When ZnSnSe2 (space group R3m, #160) (same cell size and shape as SnZnS2) is calculated with r2SCAN0, the calculated E_gap is 1.47 eV.
When In3NaP2Te2 (space group P-4m2, #115) is calculated with hybrid DFT (HSE06), the volume is 31.4 Å3/atom.
We ran DFT (r2SCAN) on BaLi2HfSe3S (space group Cm) and found that its lowest Γ-point phonon frequency excluding acoustic modes (imaginary reported as negative) is 67.83 1/cm, its mean clamped-ion dielectric constant is 4.825 and its orientationally averaged refractive index in the long-wavelength limit is 2.197.
When CdGa2SiAs4 (space group I-42m) is calculated with DFT (PBEsol), the direction-averaged hole mass m_h (harmonic mean) is 0.068 mₑ, the modulus of rigidity (Hill average) is 37.72 GPa, the VRH Young's modulus is 95.46 GPa, the elastic stiffness constant C11 is 104.0 GPa and the elastic stiffness constant C12 is 49.34 GPa.
We ran DFT (r2SCAN) on Al2Cu2NiRhTa2 (space group P-4m2, #115) (same cell size and shape as Hf2RhNiCu2Al2) and found that its calculated E_gap is 0.00 eV.
We ran DFT (r2SCAN) on Tl4LiBr3I2 (space group C2/m, #12) (remark: without LO-TO splitting) and found that its ω_max(Γ) is 371 1/cm.
We ran rev-vdW-DF2 on PbIn2CaBr6 (space group R3, #146) and found that its direction-averaged hole mass m_h (harmonic mean) is 2.412 mₑ.
When Y3LaSe6 (space group Fdd2, #43) is calculated with DFT (r2SCAN), the calculated E_gap is 1.79 eV.
When PdAuIn2 (space group P4/mmm) is calculated with vdW-DF3-opt2, the bulk modulus B_0 is 100 GPa.
When Ba2TeCl2 (space group P-3m1, #164) is calculated with DFT (PBEsol), the bulk modulus B_0 is 33 GPa.
We ran DFT (PBEsol) on ZrIr2Li (space group P4/mmm) and found that its lowest Γ-point phonon frequency excluding acoustic modes (imaginary reported as negative) is 91.82 1/cm, its ab-plane electron-phonon resistivity at room temperature is 15.72 micro-ohm cm, its c-axis resistivity due to electron-phonon scattering at room temperature is 25.15 micro-ohm cm, its electron-phonon coupling constant λ is 0.502 and its electron mean free path (EMFP) at room temperature is 7.020 nm.
When InCuAuZr (space group F-43m, #216) is calculated with PET-MAD-S 1.6 (machine-learned potential), the ΔH_f is -0.37 eV/atom.
When Zn2Mg3Se2Te3 (space group R3m, #160) is calculated with DFT (PBEsol) (remark: without LO-TO splitting), the ω_max(Γ) is 317 1/cm.
When Cu5Ag (space group P4/mmm, #123) (ε_[110] = -0.75%, uniaxial) is calculated with hybrid DFT (HSE06), the volume is 13.0 Å3/atom.
We ran PBEsol+D3 on GaInTe3 (space group Cmc2_1, #36) and found that its calculated E_gap is 0.44 eV.
When GaAlNAs (space group Cc) is calculated with vdW-DF, the volume is 17.2 Å3/atom.